[rev-vdW-DF2] unmodified copper (111), ordered monolayer of the amine C4H11N (R-NH2 → RNH2*, R = butyl), surface density 3.64 molecules per nm², 1 in each cell (remark: this kind of calculation missed its lab check; such changes were mostly too negative): change in work function on coating = -2.41 eV
[r2SCAN+rVV10 on rev-vdW-DF2 geometries] bare monoclinic HfO2(-111), ordered monolayer of the thiol C18H38S (R-SH → RS* + H*, R = octadecyl, H* on a surface anion), 2.29 molecules per nm², 1 per cell (remark: this kind of calculation missed its lab check; such changes were mostly too negative): change in work function on coating (the step in the vacuum level, with no band bending) = -0.85 eV
[optB88-vdW on rev-vdW-DF2 geometries] unmodified molybdenum (110), ordered monolayer of the thiol C12H10S (R-SH → RS* + ½ H2, R = biphenyl-4-yl), surface density 3.58 molecules per nm², 1 in each cell (remark: this kind of calculation missed its lab check; such changes were mostly too negative; noisy by about 0.05 eV): change in work function on coating = -1.18 eV
[rev-vdW-DF2] unmodified ruthenium (0001), ordered monolayer of the alcohol C18H38O (R-OH → RO* + ½ H2, R = octadecyl), surface density 4.54 molecules per nm², 2 in each cell (remark: this kind of calculation missed its lab check; such changes were mostly too negative): change in work function on coating = -1.85 eV